Crystal & Case & Functional & Remark & Mean E_ads per F from HF(g) with release of ½ H2(g), negative for exothermic adsorption [eV] \\
\hline
F/Mo3Si(110) with Si termination, F present as an atomic layer & fluorine coverage 4.4 nm⁻² & r2SCAN+rVV10 on rescaled rev-vdW-DF2 geometries & the same calculation in rev-vdW-DF2 missed its lab check on pure metals & -1.21 \\